HISS run on rutile germanium oxide, mercury-on-germanium substitution (Hg_Ge), overall spin moment 1 μB when the defect charge is -1, 0 μB when it is -2 (remark: this method missed its lab check) finished: double acceptor level (−/2−) above Ev = 2.90 eV, double acceptor level (−/2−) below Ec = 2.14 eV
G0W0@r2SCAN + r2SCAN relaxation energies run on orthorhombic MgZnO₂ in Pmc2₁, niobium-on-zinc substitution (Nb_Zn), alloy with ordered site occupancies (remark: less sure for a partly filled d or f shell; an unsure finite-size correction; the host's gap may be too narrow; not converged with the cell's size; not checked against measurements) finished: triple donor level (3+/2+) above Ev = 2.86 eV